First-principles data

- AgMnZnAsTe₄ (I-4, No. 82): GGA-PBEsol formation enthalpy 0.01 eV per atom